Computed values

## (130)-oriented LuHf2Pt3Sn2Bi surface (Imm2)
r2SCAN results
work function: 3.91 eV

## (111)-oriented ScTi5N3 surface (Pmn21)
r2SCAN results
surface energy: 2.50 J/m2

## Ga8SbBr8Cl7 (P2)
rev-vdW-DF2 results
formation energy: -0.82 eV/atom

## SrNdAlGeO6 (R3)
r2SCAN results
volume: 10.8 Å³/atom

## CuSiO3 (P-62m)
r²SCAN+U+rVV10 results
bulk modulus: 77 GPa

## Mg3WN4 (I-43m)
HSE06 results
theoretical least direct gap: 2.46 eV
theoretical band gap with spin-orbit coupling: 2.41 eV
density: 6.45 g/cm³
energy above competing phases: 82 meV/atom

## perovskite KMgF3 (Pm-3m)
HSE06 results
theoretical least direct gap: 9.91 eV

## Pd7Al12 (Pm)
r2SCAN results
formation energy: -0.70 eV/atom